Calculated properties

With r2SCAN+U, we obtain for Cs2Cu3NiF10 in P-1 a volume of 15.3 Å³ per atom.